Simulation summary

At the r2SCAN+rVV10 level, NaBr·H2O (space group Pmma) shows a formation energy of -1.35 eV/atom.
According to r2SCAN, V3C (space group I-4) has a formation energy of -0.33 eV/atom.
According to PBE, Na$_{2}$CrCl$_{4}$ (space group Pbam) has a formation energy of -1.45 eV/atom.
According to r2SCAN, Ca$_{2}$YSbO$_{6}$ (space group P2$_{1}$/c) has a formation energy of -2.94 eV/atom.
At the HSE06 level, Lu$_{2}$Be$_{2}$O$_{5}$ (space group C2/c) shows a formation energy of -3.19 eV/atom.
At the r2SCAN level, RbTaO3 (space group P4mm) shows a formation energy of -2.83 eV/atom.
According to r2SCAN+U, CoMn(SeO$_{3}$)$_{2}$ (space group P2$_{1}$/c) has a formation energy of -1.27 eV/atom.
At the r2SCAN level, Zr$_{3}$Re$_{3}$Si$_{2}$B (space group P$\bar{6}$2m) shows a formation energy of -0.73 eV/atom.
According to r2SCAN+U, ZnTiF$_{6}$ (space group R$\bar{3}$) has a formation energy of -3.26 eV/atom.
According to r2SCAN, Hf7Ge3O20 (space group C2) has a formation energy of -3.19 eV/atom.
At the r2SCAN level, Li$_{2}$AuF$_{5}$ (space group P4/ncc) shows a formation energy of -2.15 eV/atom.
At the r2SCAN level, K$_{2}$LiAlAs$_{2}$ (space group Ibam) shows a formation energy of -0.81 eV/atom.